compound, symmetry, system, functional, remark, conduction-band effective mass [m0]
C6Br4O6Ru2, C2/m, shear strain of +3.6% between the [100] and [010] directions, GAM, doubtful, 3.89
Sn2Mg2SSe3, P3m1, -, DFT (r2SCAN), -, 0.51
gold tribromide, P2_1/c, lattice parameters set to AuCl3 values, HLE17, -, 0.80
Cd3Zn2Te4Se, Cm, external pressure of 6 GPa, DFT-PBEsol, -, 0.08
rock-salt strontium sulphide, Fm-3m, -, AM05, -, 0.41
beta-Zn2V2O7, C2/m, -, hybrid DFT (HSE06), "doubtful: the cells may differ in a second way, such as a distortion that only some of them made, so their differences needn't come from the stated change", 1.31
C7H8O2Te, P-1, -, HLE17, -, 3.01
K4Pt2Te3Se, Cm, under biaxial strain of +0.8% in the (100) plane, DFT (r2SCAN), doubtful, 0.42
C12H10Cl2HgN2O4, P-1, -, HSE06+D3(BJ), -, 5.13
Ba2Ti2SnO8, C2/m, -, vdW-DF3-opt1, doubtful, 2.59
hexagonal germania, -, "uniaxially strained by -3% along [0001], zero transverse strain", MGGAC, -, 0.42
Ba4Au2SbP, P2/m, -, TASK, doubtful, 0.36
BaS, Pm-3m, -, DFT (r2SCAN), -, 0.39
YScRh2Te2, P-4m2, -, DFT-PBEsol, -, 0.22
Ti2Sn3S6Se4, P3m1, -, r²SCAN+D3(BJ), -, 0.99
HgZn3Se2Te2, Pmm2, -, DFT-PBEsol, doubtful: the gap is so narrow that the bands may be inverted, 0.04